DFT results

Task: estimate the LAK result for TiFeNiAl (space group F-43m) ((001) in-plane biaxial strain of +1.5%).
Answer: near-Fermi-level density of states (DOS, window half-width ≈ 0.2 eV) 0.339 states/eV per atom, mean Fermi speed 3.754 10⁵ m/s, spin polarisation in the vicinity of the Fermi level 91.78 % and maximum local spin moment 1.329 μB

Q: What does EAM (force field) give for WPdNi₄ (space group F-43m)?
A: The K0 is 195 GPa.